First-principles data

crystal, case, method, remark, result
α-cristobalite SiO2(101) with 4.9 single silanols per nm², "reaction Ga-O-H* + HfCl4 → Ga-O-HfCl3* + HCl (next cycle's ligand exchange; following O-H* + GaMe3 → O-GaMe2* + CH4 and then O-GaMe2* + H2O → O-GaMe(OH)* + CH4 and then O-GaMe(OH)* + H2O → O-Ga(OH)2* + CH4; the grafted Ga is bonded to one O and one OH of the surface), 1.63 nm² cell", r²SCAN+rVV10, this method missed its lab check on barriers, "barrier height referenced to the adsorbed state 1.05 eV; transition-state energy relative to the separated reactants -0.73 eV; energy barrier of the reverse surface reaction, from adsorbed products 0.01 eV; ΔE‡_overall, largest rise from any state to a subsequent one, desorption step included 1.37 eV"
"Si(100)-(2×1):H,OH in which every dimer carries one OH and one H and every OH sits on the same side of the row", "etch step (*Si)2(*SiH)Si(OH) + HCl(g) → (*Si)2SiCl(OH) + *SiH2 (HCl breaking the Si-Si dimer bond), lateral cell area of 1.18 nm²", r²SCAN+rVV10, this method missed its lab check on barriers, E(TS) − E(adsorbed state) 1.00 eV; transition-state energy relative to the separated reactants 0.48 eV; activation energy of the reverse reaction 1.45 eV